Tb2O2Te (I4/mmm) was studied in HSE03, where its largest local magnetic moment (spin contribution) equals 5.902 μ_B.
A neutral vacant Na site (Va(Na)) in NaSrRu2O6 (Pmc21) (40 atoms per supercell) was studied in PBEsol, where its largest local magnetic moment (spin contribution) equals 0.677 μ_B.
Pd substituting for Ni (Pd(Ni)) in Ni2VPO7 (Cm) (substituted fraction x = 1/6) was studied in PBEsol, where its largest local magnetic moment (spin contribution) equals 1.548 μ_B.
Within HISS, a (100) slab of Rb2NiBr5 (I4mm) (7.4 Å thick) is found to have a largest local magnetic moment (spin contribution) of 1.274 μ_B.
Within AM05, BaScV2O8 (P-3m1) (remark: doubtful: a missing or small moment may come from starting with too little spin, or none) is found to have a largest local magnetic moment (spin contribution) of 0.000 μ_B.
Within PBEsol+SOC, a sheet of TiCl3 is found to have a largest local magnetic moment (spin contribution) of 0.819 μ_B and a maximum absolute m_orb over all atomic sites of 0.021 μ_B.
Within HSE12s, the (10-10) surface of CoPt2Ni3 (P-3m1) (4.6 Å film) (remark: doubtful: the run may have ended in a false, metastable or unconverged electronic or spin state) is found to have a largest local magnetic moment (spin contribution) of 2.590 μ_B.
Within PBEsol, HfV2O6 (C2/m) is found to have a largest local magnetic moment (spin contribution) of 0.760 μ_B.
Within vdW-DF-cx, Zr substituting for Bi (site 2 of 2) in SrBi2O4 (C2/m) (1 in 8) (remark: doubtful: differences from other cells or methods may come from unequal k-meshes, smearings or other settings) is found to have a largest local magnetic moment (spin contribution) of 0.310 μ_B.
Within HSE06, a (010) slab of LaCrSe3 (Pnma) (3.9 Å thick) is found to have a largest local magnetic moment (spin contribution) of 3.020 μ_B.
Ca2CrNbO6 (P21/c) was studied in HSE12 (remark: not the ground state), where its largest local magnetic moment (spin contribution) equals 2.591 μ_B.
Within r²SCAN, HgRhF6 (R-3) is found to have a largest local magnetic moment (spin contribution) of 0.643 μ_B.